DFT results

r²SCAN gives Li2BiCO7P (space group P21, no. 4) a mean Bader charge (Li) of 0.91 e, a mean Bader charge (Bi) of 2.12 e, a mean Bader charge (C) of 2.35 e, a mean Bader charge (P) of 3.87 e and a mean Bader charge (O) of -1.45 e. r²SCAN predicts that Sn2AuAg (space group P21/m, no. 11) has a mean Bader basin volume (Ag) of 20.4 Å³, a mean Bader basin volume (Au) of 23.5 Å³ and a mean Bader basin volume (Sn) of 22.6 Å³. r²SCAN gives LuRuB4 (space group Pbam) a states at the Fermi level of 0.14 per eV per atom. r²SCAN gives TmNi4P2 (space group P42/mnm) a mean Bader basin volume (Tm) of 13.2 Å³, a mean Bader basin volume (Ni) of 11.0 Å³ and a mean Bader basin volume (P) of 15.0 Å³. r²SCAN predicts that SnAgTm (space group P-62m, no. 189) has an electrons per atom (filled shells, Sn 5p) of 3.3 and a band centre from the Fermi level (filled shells, Sn 5p) of -2.73 eV. r²SCAN gives PdRh4La7 (space group Cm, no. 8) a nearest neighbours (La–Rh) of 2.82 Å and a nearest neighbours (La–Pd) of 2.96 Å. r²SCAN gives Ga10PtSr2 (space group I4/mmm, no. 139) a density of 6.82 g/cm³. r²SCAN gives Sn5Ru2Sc4 (space group P2/m, no. 10) an elastic constant (C11) of 151 GPa, an elastic constant (C12) of 42.1 GPa, an elastic constant (C13) of 55.4 GPa, an elastic constant (C22) of 141 GPa, an elastic constant (C23) of 55.7 GPa and an elastic constant (C33) of 146 GPa. r²SCAN gives In16Pt7Tb2 (space group Cmmm, no. 65) an electrons per atom (filled shells, Tb 5d) of 2.2, a band centre from the Fermi level (filled shells, Tb 5d) of -2.55 eV, an electrons per atom (filled shells, Pt 5d) of 9.0, a band centre from the Fermi level (filled shells, Pt 5d) of -3.55 eV, an electrons per atom (filled shells, In 5s) of 1.1 and a band centre from the Fermi level (filled shells, In 5s) of -5.97 eV. r²SCAN predicts that Mg13Sc3 (space group Amm2, no. 38) has a bulk modulus of 44 GPa. r²SCAN predicts that CaAu10Ga2 (space group Fmmm) has a plasma frequency of 4.86 eV, a rms Fermi velocity of 7.58 ×10⁵ m/s, a resistivity times mean free path of 17.3 ×10⁻¹⁶ Ω m², a lowest plasma frequency of 4.25 eV, a highest plasma frequency of 5.22 eV and a resistivity times mean free path along best axis of 14.5 ×10⁻¹⁶ Ω m². r²SCAN gives ThMnSe3 (space group Cmcm, no. 63) a mean Bader basin volume (Mn) of 12.6 Å³, a mean Bader basin volume (Th) of 21.3 Å³ and a mean Bader basin volume (Se) of 28.9 Å³. r2SCAN+U predicts that Ho3CeK4O8 (space group R-3m, no. 166) has an electron effective mass of 0.74 electron masses. r2SCAN+U gives MoW3Tl2O12 (space group C2/m, no. 12) a volume of 15.3 Å³ per atom. r²SCAN predicts that Co4UB4 (space group P42/nmc, no. 137) has a states at Fermi level with spin-orbit coupling of 0.52 per eV per atom. r2SCAN+rVV10 shifted to the HSE06 gap predicts that LaNaRb2Br6 (space group P21/c, no. 14) has an onset of direct absorption at 1 per μm of 5.89 eV, a calculated onset above band gap of 0.05 eV, an onset of direct absorption at 10 per μm of 5.94 eV, a direct absorption at 589 nm of 0.00 per μm and an efficiency of an ideal solar cell 0.5 μm thick by direct absorption of 0.0 %.